Simulation summary

When Cd1 Sn1 Te2 (space group P3m1) (+3% (0001) biaxial strain) is calculated with HSEsol, the calculated bandgap is 0.27 eV.
When CrFePt2Pd2Cu2 (space group C222) is calculated with HSE06 hybrid DFT (remark: not the ground state), the calculated bandgap is 0.00 eV.